Simulation summary

| Compound | Space group | Functional | Remark | DOS within ~0.4 eV of EF [states/eV per atom] | Degree of spin polarisation around EF [%] | Highest zone-center phonon frequency of the computed cell [1/cm] | Maximum spin magnetic moment on a single atom [μ_B] |
|---|---|---|---|---|---|---|---|
| hexagonal Zr2TiMnAl3 | P6mm | DFT-r2SCAN | doubtful | 0.549 | 25.26 | 463.0 | 3.486 |